{"formula": "(111)-oriented BaLa2ZnO5 surface", "sg": "#140", "xc": "DFT (r2SCAN)", "surface energy σ [J/m2]": 1.00}
{"formula": "(101)-oriented Mg2SnSiP4 surface", "sg": "#1", "xc": "r2SCAN+rVV10", "remark": "may be polar", "surface energy σ [J/m2]": 0.98}
{"formula": "(010)-oriented Zn4Sb2Te3 surface", "sg": "#17", "xc": "r2SCAN+rVV10", "surface energy σ [J/m2]": 0.49}
{"formula": "(010)-oriented Sr2MgGeO5 surface", "sg": "#46", "xc": "DFT (r2SCAN)", "surface energy σ [J/m2]": 1.26}
{"formula": "(0001)-oriented ScHgB surface", "sg": "#166", "xc": "DFT (r2SCAN)", "surface energy σ [J/m2]": 0.72}
{"formula": "(111)-oriented La2Po2O7 surface", "sg": "#227", "xc": "DFT (r2SCAN)", "remark": "perhaps lowered by a distortion", "surface energy σ [J/m2]": 0.74}
{"formula": "(100)-oriented Pt8Cu7In3 surface", "sg": "#65", "xc": "r2SCAN+rVV10", "surface energy σ [J/m2]": 1.94}
{"formula": "(201)-oriented Mg6Pd5HfBr36 surface", "sg": "#5", "xc": "DFT (r2SCAN)", "remark": "may be polar", "surface energy σ [J/m2]": 0.20}
{"formula": "(130)-oriented Hf3Ge surface", "sg": "#82", "xc": "DFT (r2SCAN)", "surface energy σ [J/m2]": 2.00}
{"formula": "(001)-oriented TaNb2MoIr2Pt6 surface", "sg": "#25", "xc": "DFT (r2SCAN)", "surface energy σ [J/m2]": 2.30}
{"formula": "SrCaS2", "sg": "P4/mmm", "case": "(001) surface", "xc": "r2SCAN+rVV10", "surface energy σ [J/m2]": 0.59}
{"formula": "(100)-oriented MoO3 surface", "sg": "#217", "xc": "r2SCAN+U", "surface energy σ [J/m2]": 0.39}
{"formula": "(11-20)-oriented LiGdSn surface", "sg": "#186", "xc": "DFT (r2SCAN)", "surface energy σ [J/m2]": 1.05}
{"formula": "(11-20)-oriented Sc2MoAl3 surface", "sg": "#166", "xc": "DFT (r2SCAN)", "surface energy σ [J/m2]": 1.77}
{"formula": "(110)-oriented Tc2Si surface", "sg": "#139", "xc": "DFT (r2SCAN)", "surface energy σ [J/m2]": 2.42}
{"formula": "(0001)-oriented PbBi3Te6 surface", "sg": "#166", "xc": "r2SCAN+rVV10", "surface energy σ [J/m2]": 0.17}